Calculated properties

Within r²SCAN+rVV10, the (101) surface plane of VCsO2Cl2 [Pnma, no. 62] is found to have a γ_surf of 0.22 J/m^2.
Within r²SCAN+U, MgWO4 [Cmcm] is found to have a G-modulus of 45 GPa and a Young's modulus of 109 GPa.
Within r2SCAN, Rh2Te3O9 [P63/m, no. 176] is found to have a magnetic moment per atom of 0.00 μB per atom.
Within r2SCAN, Ga3NiCu4Te8 [P-4, no. 81] is found to have a formation energy of -0.27 eV per atom.
Within r²SCAN+U, Ti15PtO32 [I-4m2, no. 119] is found to have a theoretical density of 4.28 g/cm3 and an energy relative to competing phases of 24 meV per atom.
ordered ZnSe0.375S0.625 [I-43m, no. 217] was studied in r²SCAN+rVV10, where its formation energy equals -0.91 eV per atom.
Within HSE06, Ga2SiO5 [C2/c, no. 15] is found to have a calculated minimum direct band gap of 5.45 eV and a calculated Eg (with SOC) of 5.37 eV.
HfLa3N4 [R-3m, no. 166] was studied in r2SCAN, where its G-modulus equals 86 GPa and its Young's modulus equals 218 GPa.
Within r²SCAN+U, NiSrSi4O10 [P4/ncc, no. 130] (NM calculation) is found to have a formation energy of -2.90 eV per atom.
Within r2SCAN, CrCo7As24 [R-3] is found to have an incompressibility of 117 GPa.
Within r2SCAN, MgGaON [Pca21] is found to have a G-modulus of 74 GPa and a Young's modulus of 191 GPa.
Within r2SCAN, the (001) surface plane of bismuth monotelluride (BiTe) [C2/m, no. 12] is found to have a γ_surf of 0.04 J/m^2.